formula	symmetry	case	functional	remark	result	observed
TiHfSe2Te2	P-3m1, trigonal	+1% [11-20] uniaxial strain	HSE06+D3(BJ)	-	volume per atom 23.9 A^3/atom	-
ordered PbSe0.5S0.5	C2/m, monoclinic	-	DFT-LDA	-	E_f -0.56 eV per atom	-
Ba2SeS2	Cmc21	-	r2SCAN meta-GGA	-	volume per atom 30.6 A^3/atom	-
Al5CoY	P4/mmm, tetragonal	+3% [100] uniaxial strain	MACE-MPA-0 (machine-learned potential)	-	minimum optical phonon frequency ω_min at the Γ point (imaginary modes negative) 133.8 1/cm	-
Hf3MoC4	Pm-3m	-	r2SCAN meta-GGA	-	bulk elastic modulus 274 GPa	-
Sr3NBi	Pm-3m, cubic	-	DFT (PBEsol)	-	volume per atom 27.8 A^3/atom	-
ordered Sn0.5Si0.5O2	P63, hexagonal	-	r2SCAN+D3(BJ)	-	volume per atom 18.8 A^3/atom	-
Si	Ia-3, cubic	+2.4% [111] uniaxial strain	r2SCAN meta-GGA	-	length of lattice vector a 6.679 angstrom; density 2.506 g/cm³; average nearest-neighbour interatomic distance 2.322 angstrom; minimum first-shell coordination distance d_min of Si 2.319 angstrom; longest Si bond length in the first coordination shell 2.418 angstrom; mean ε_trans -0.407 %	Si (Si-III (gamma), cubic, Ia-3): density = 2.559 g/cm³ (metastable, after pressure release); unstrained Si (bc8, Ia-3): a = 6.636 Å
MoP2	C2/m	-	DFT (PBEsol)	-	volume per atom 14.3 A^3/atom	-
AgAuRb2Se2	C2/m, monoclinic	-	r2SCAN meta-GGA	-	⟨d⟩ from the Ag site to its 2 NNs 2.504 angstrom	-
GaAl2Sb3	P3m1	at 2 GPa	r2SCAN meta-GGA	without LO-TO splitting	ω_max(Γ) 340 1/cm	-
InPdTiZr	P4mm, tetragonal	-	MACE-MPA-0 (machine-learned potential)	without LO-TO splitting	ω_max(Γ) 198 1/cm	-
Ag2Ba2AsSb	P-6m2, hexagonal	-	DFT (PBEsol)	-	minimum optical phonon frequency ω_min at the Γ point (imaginary modes negative) 55.26 1/cm	-
Zn2CdSeS2	Cc, monoclinic	-	HSE12	-	volume per atom 22.6 A^3/atom	-
RbH2I	Pmmn	-	r2SCAN+D3(BJ)	-	minimum optical phonon frequency ω_min at the Γ point (imaginary modes negative) -200.8 1/cm	-
Ga5Al3Si4O20	P1, triclinic	-	DFT (PBEsol)	doubtful: the cell isn't fully relaxed	speed of sound (longitudinal, polycrystalline) 7.767 km/s; speed of sound (shear waves, polycrystal) 4.336 km/s; Debye characteristic temperature from elastic data 639.1 K	-